DFT results

Task: estimate the HSE result for an N vacancy with added F near the interface of pseudomorphic Al0.25Ga0.75N on GaN(0001) (1.0 Å into the Al0.25Ga0.75N from interface 1, the Ga face, (0001), of GaN against Al0.25Ga0.75N) (remark: one site in one model; not checked against measurements).
Answer: binding energy (positive if bound) relative to interstitial F 4.5 Å into the Al0.25Ga0.75N (Fermi level at the VBM of GaN) 6.80 eV, binding energy (positive if bound) relative to interstitial F 4.5 Å into the Al0.25Ga0.75N (Fermi level at mid-gap of GaN) 4.53 eV and binding energy (positive if bound) relative to interstitial F 4.5 Å into the Al0.25Ga0.75N (Fermi level at the CBM of GaN) 2.17 eV